low-density non-crystalline InGaZnO4 (mass density 5.24 g/cm³), O atom (bonded to 1 In, 1 Ga and 1 Zn; 3.48 Å from the defect) at interstitial H (charge -1; as a hydroxyl; nearest metals Ga at 2.5 Å, Ga at 2.7 Å, In at 2.7 Å, Ga at 3.3 Å and Zn at 3.3 Å); DFT-r2SCAN (remark: not checked against measurements; a learned potential made the glass; metals trap two of the electrons, and in HSE06 such forms are almost never as stable as charge +1; includes a lasting rearrangement of the glass; without the cell's charged background, about 0.2 eV higher per unit of positive charge; with the core hole its sign may differ); initial-state O 1s core-level binding energy shift relative to the O average in the defect-free film -0.16 eV; ΔEB(O 1s, initial state) with respect to the same site in the defect-free cell 0.09 eV